Calculated properties

formula & system & method & remark & result \\
\hline
fluorinated monoclinic HfO2(-111) with 18.3 × 10¹⁴ F atoms/cm² & one impact of a neutral 25 eV Ar atom, incident along the normal, on a line that passes 1.14 Å from F 1.0 Å above the top and 1.30 Å from Hf 0.5 Å below the top, slab at 0 K, depths below the host's highest atom, negative above it & r²SCAN molecular dynamics & one trajectory, not a mean & nearest-neighbor distance of the projectile at t = 37.3 fs 2.00 Å; nearest-neighbor distance of the projectile at t = 56.1 fs 2.26 Å; nearest-neighbor distance of the projectile at t = 98.1 fs 2.43 Å; nearest-neighbor distance of the projectile at t = 116.1 fs 2.59 Å; nearest-neighbor distance of the projectile at t = 134.1 fs 2.90 Å; nearest-neighbor distance of the projectile at t = 170.1 fs 3.53 Å \\
clean Pt(111) & one impact of a neutral 4 eV Xe atom, incident at 45° from the normal, on a line that passes 1.59 Å from Pt at the top and 1.69 Å from Pt at the top, slab at 0 K, depths below the host's highest atom, negative above it & r²SCAN molecular dynamics & one trajectory, not a mean & nearest-neighbor distance of the projectile at t = 1.3 fs 4.45 Å; nearest-neighbor distance of the projectile at t = 27.2 fs 3.96 Å; nearest-neighbor distance of the projectile at t = 53.6 fs 3.51 Å; nearest-neighbor distance of the projectile at t = 80.2 fs 3.13 Å; nearest-neighbor distance of the projectile at t = 107.7 fs 2.73 Å; nearest-neighbor distance of the projectile at t = 137.3 fs 2.38 Å \\
a-SiO2 surface at a free OH coverage of 1.4 per nm² & one impact of a neutral 50 eV Ar atom, incident at 30° from the normal, on a line that passes 1.84 Å from O 1.0 Å below the top and 1.53 Å from O 2.8 Å below the top, slab at 0 K, depths below the host's highest atom, negative above it & r²SCAN molecular dynamics & one trajectory, not a mean; a learned potential made the glass & nearest-neighbor distance of the projectile at t = 26.4 fs 2.17 Å; nearest-neighbor distance of the projectile at t = 30.8 fs 2.04 Å; nearest-neighbor distance of the projectile at t = 48.3 fs 2.12 Å; nearest-neighbor distance of the projectile at t = 69.2 fs 2.03 Å; nearest-neighbor distance of the projectile at t = 80.6 fs 1.63 Å; nearest-neighbor distance of the projectile at t = 93.1 fs 2.33 Å \\
NH2/NH-terminated amorphous Si3N4 after structural rearrangement & one impact of a neutral 25 eV Ar atom, incident along the normal, aimed at a point 0.1 Å from the middle of the widest gap between the top atoms, on a line that passes 1.87 Å from H 2.1 Å below the top and 0.54 Å from N 3.1 Å below the top, slab at 0 K, depths below the host's highest atom, negative above it & r²SCAN molecular dynamics & one trajectory, not a mean; a learned potential made the glass & nearest-neighbor distance of the projectile at t = 40.5 fs 2.13 Å; nearest-neighbor distance of the projectile at t = 56.4 fs 2.44 Å; nearest-neighbor distance of the projectile at t = 134.4 fs 2.11 Å; nearest-neighbor distance of the projectile at t = 194.3 fs 2.41 Å; nearest-neighbor distance of the projectile at t = 239.2 fs 2.63 Å; nearest-neighbor distance of the projectile at t = 298.7 fs 3.26 Å \\
clean W(100) & one impact of a neutral 8 eV He atom, incident along the normal, on a line that passes 1.16 Å from W at the top and 1.63 Å from W at the top, slab at 0 K, depths below the host's highest atom, negative above it & r²SCAN molecular dynamics & one trajectory, not a mean & nearest-neighbor distance of the projectile at t = 0.7 fs 3.52 Å; nearest-neighbor distance of the projectile at t = 4 fs 2.92 Å; nearest-neighbor distance of the projectile at t = 7.4 fs 2.33 Å; nearest-neighbor distance of the projectile at t = 10.9 fs 1.80 Å; nearest-neighbor distance of the projectile at t = 15.9 fs 1.42 Å; nearest-neighbor distance of the projectile at t = 21.1 fs 1.35 Å \\
(2×1)-reconstructed silicon (100) surface with one bromine atom bonded to each dimer atom & one impact of a neutral 25 eV Ar atom, incident along the normal, on a line that passes 0.93 Å from Br 2.1 Å above the top and 0.70 Å from Si at the top, slab at 0 K, depths below the host's highest atom, negative above it & r²SCAN molecular dynamics & one trajectory, not a mean & nearest-neighbor distance of the projectile at t = 1.2 fs 3.84 Å; nearest-neighbor distance of the projectile at t = 7.1 fs 3.21 Å; nearest-neighbor distance of the projectile at t = 13 fs 2.60 Å; nearest-neighbor distance of the projectile at t = 19.2 fs 2.03 Å; nearest-neighbor distance of the projectile at t = 26.8 fs 1.70 Å; nearest-neighbor distance of the projectile at t = 28.6 fs 1.73 Å \\
(2×1)-reconstructed Si0.5Ge0.5(100) surface with every dimer atom capped by a single Cl & one impact of a neutral 25 eV Ar atom, incident along the normal, aimed at a point 0.1 Å from the highest atom, which is Cl, on a line that passes 0.10 Å from Cl 2.0 Å above the top and 0.75 Å from Ge at the top, slab at 0 K, depths below the host's highest atom, negative above it & r²SCAN molecular dynamics & one trajectory, not a mean & nearest-neighbor distance of the projectile at t = 1.2 fs 3.67 Å; nearest-neighbor distance of the projectile at t = 7.1 fs 3.02 Å; nearest-neighbor distance of the projectile at t = 13 fs 2.38 Å; nearest-neighbor distance of the projectile at t = 19.3 fs 1.79 Å; nearest-neighbor distance of the projectile at t = 25.9 fs 1.58 Å; nearest-neighbor distance of the projectile at t = 38.2 fs 2.24 Å \\
graphite(0001) & one impact of a neutral 5 eV Ar atom, incident at 60° from the normal, on a line that passes 1.79 Å from C at the top and 1.37 Å from C at the top, slab at 0 K, depths below the host's highest atom, negative above it & r²SCAN molecular dynamics & one trajectory, not a mean & nearest-neighbor distance of the projectile at t = 1.3 fs 3.49 Å; nearest-neighbor distance of the projectile at t = 15.6 fs 3.10 Å; nearest-neighbor distance of the projectile at t = 28.6 fs 2.88 Å; nearest-neighbor distance of the projectile at t = 41.6 fs 2.70 Å; nearest-neighbor distance of the projectile at t = 57.2 fs 2.53 Å; nearest-neighbor distance of the projectile at t = 59.8 fs 2.53 Å \\